At the SevenNet-l3i5 (machine-learned potential) level, LiNbO3-type MgTiO3 in R3c shows an isotropic shear modulus μ (Hill approximation) of 65.15 GPa, a VRH Young's modulus of 171.3 GPa, an elastic tensor component C11 of 283.6 GPa, an elastic tensor component C12 of 124.1 GPa, an elastic tensor component C13 of 86.61 GPa and an elastic tensor component C33 of 238.0 GPa.

At the HSE12 level, CrMnAsP in Pm (1 + 1 superlattice) shows a magnetization M of 1.11 μB/atom.

At the r²SCAN+D3(BJ) level, a sheet of BSe (two layers, turned 180°, Se over Se) shows an adhesion energy between the two layers of 0.205 J m-2.

According to HSE06, NaCaCl3 in R3c has a calculated energy gap of 6.88 eV.

At the MN15-L level, Li2TiCrSe4 (lithium titanium chromium selenide) in P2/m shows a calculated energy gap of 0.00 eV.

At the PBEsol+DMFT level, MoPdCo2Ge2 in P4mm shows a maximum dynamically screened moment of a d shell in the paramagnetic state of 0.261 μ_B, a largest unscreened (instantaneous) d-shell local moment of 1.808 μ_B and a quasi-particle mass in units of the bare band mass of 1.392.

According to r²SCAN+rVV10, NbPt2 intermetallic in Immm (remark: doubtful: it includes the strain energy of another functional's geometry) has a formation energy per atom of -0.75 eV atom⁻¹.

At the optB88-vdW level, AgLaPt2Al2 in P-3m1 (remark: doubtful: it includes the strain energy of another functional's geometry) shows a formation energy per atom of -0.94 eV atom⁻¹.

According to LDA, ZrTiAl6 in I4mm (1 + 1 superlattice) has an atomic volume of 15.7 Å3/atom.

According to PBEsol, Sc4InGaS2 (scandium indium gallium sulfide) in P-3m1 (2 + 2 superlattice) has an atomic volume of 19.5 Å3/atom.

Measurements on AgInSe2 (I-42d) find a formation enthalpy of -241.8 kJ/mol. At the HSE06 level, AgInSe2 (silver indium selenide) in Pmn2_1 (remark: doubtful: it includes the strain energy of another functional's geometry) shows a formation energy per atom of -0.48 eV atom⁻¹.

At the PET-OMat-S (machine-learned potential) level, V6GaNi in P-4m2 (2 + 2 superlattice) shows an atomic volume of 13.2 Å3/atom.

At the PET-OMAD-S+D3(BJ) (machine-learned potential) level, BaSrCa4SeTe5 in C2/m (2 + 2 superlattice) shows an atomic volume of 31.1 Å3/atom.

According to r²SCAN+SOC, Ta2Zn3Pt3 intermetallic in Pmc2_1 (2 + 2 superlattice) has an atomic volume of 15.5 Å3/atom.

According to PBEsol, Sc6Ru4FeCo intermetallic in Pmma (2 + 2 superlattice) has an atomic volume of 15.6 Å3/atom.

At the revTPSS level, LaZnAl2Ge (lanthanum zinc aluminum germanide) in I4mm shows a D(E) averaged from about 0.4 eV below to about 0.4 eV above E_F of 0.447 states/eV per atom.

As measured, FePt3 (disordered, Fm-3m) has a saturation moment per atom of 1 μB (disordered by plastic deformation, 24.9 at.% Fe). At the MVS level, isoferroplatinum (FePt3) (remark: not the ground state) shows a magnetization M of 1.26 μB/atom.

According to r2SCAN, PtAuAl intermetallic in Cmmm (1 + 1 superlattice) has an atomic volume of 15.6 Å3/atom.

At the HSE06 level, 2H-YCuO2 shows a formation energy per atom of -2.59 eV atom⁻¹.

At the HISS level, YNi2In intermetallic in Pmma shows a D(E) averaged from about 0.4 eV below to about 0.4 eV above E_F of 0.419 states/eV per atom.

According to r2SCAN, Ta4Al3Si3 (tantalum aluminum silicide) in P2/m (1 + 1 superlattice) has a formation energy per atom of -0.27 eV atom⁻¹.

According to LDA, CaCoAuSi2 (calcium cobalt gold silicide) in I-4m2 has a D(E) averaged from about 0.4 eV below to about 0.4 eV above E_F of 0.668 states/eV per atom, a spin polarization near E_F of -10.61 % and a maximum atom-resolved spin moment of 0.581 μ_B.

According to HSE06, Ti2Rh intermetallic in I4/mmm has a D(E) averaged from about 0.4 eV below to about 0.4 eV above E_F of 0.363 states/eV per atom.

According to HSEsol, Ag2ZnCdInGa in Pm (2 + 2 superlattice) (remark: doubtful: the cells may differ in a second way, such as a distortion that only some of them made, so their differences needn't come from the stated change) has an atomic volume of 18.3 Å3/atom.